Calculated properties

compound & system & method & remark & energy change on moving the solute from its most stable bulk Ru site to the most stable segregation site (negative if bound) [eV] \\
\hline
Mo at the (11-24)[1-100] symmetric tilt boundary in hexagonal close-packed Ru & 1.55 solutes per nm² of boundary & r2SCAN & this method missed its lab check & -0.16 \\